Task: estimate the r²SCAN result for SnPO3 (P21/c).
Answer: magnetization M 0.00 μB per atom

Q: What does r2SCAN+rVV10 give for W2KrS4 (P-6m2)?
A: The volume is 24.2 A^3/atom.

Task: estimate the r2SCAN+rVV10 result for Cs3H2F (P4/mmm).
Answer: volume 25.2 A^3/atom

Q: What does r²SCAN give for Na2SiO3 (Cmc21)?
A: The theoretical density is 2.65 g/cc, the decomposition energy ΔEd (compound minus competing phases) is -52 meV per atom and the E_coh per atom is 5.11 eV atom⁻¹.
Experimentally, it has a density of 2.614 g/cm³.

Task: estimate the GGA-PBEsol result for NiGa (P213).
Answer: mean linear thermal expansion coefficient at room temperature (full QHA, PBEsol) 13.5 ppm/°C, fraction of the positive thermal expansion canceled by negative-Grüneisen modes at room temperature (PBEsol) 0.0 % and squared average CLTE at room temperature multiplied by the bulk modulus at 0 K (DFT-PBEsol) 25.7 J/(m³ K²)
Experimentally, NiGa (Pm-3m) has a linear thermal expansion coefficient of 15.7 10⁻⁶/K (293 K, provisional recommended values).

Task: estimate the r2SCAN+rVV10, averaged at 300 K result for InHg2Se3I (P1).
Answer: direction-averaged hole mass 0.71 m_0

Q: What does r2SCAN+rVV10 give for SrPbZnI6 (P1)?
A: The magnetization M is 0.00 μB per atom.

Task: estimate the r2SCAN+rVV10 result for Bi2TlLi (P4/mmm).
Answer: magnetization M 0.00 μB per atom

Task: estimate the r2SCAN+rVV10 result for CdSb2S3Br2 (P-3m1).
Answer: magnetization M 0.00 μB per atom

Task: estimate the r2SCAN+rVV10 result for Y2B2Cl (P63/mmc).
Answer: magnetization M 0.00 μB per atom

Task: estimate the PBEsol, Reuss's bound at 300 K result for Ni3Si7P10 (Cm).
Answer: bulk modulus in the Reuss approximation at room temperature calculated with the PBEsol functional 110.1 GPa

Task: estimate the r²SCAN result for Cu6BaAs2 (P4/mmm).
Answer: volume 16.9 A^3/atom